DFT results

HSE06 predicts that rhombohedral LiCu2Rh3S6 (space group R-3) (remark: doubtful: the cell and its end members may not have kept one structure) has a mixing energy relative to LiRhS2 and CuRhS2 in the P-3m1 structure of -0.580 meV/atom.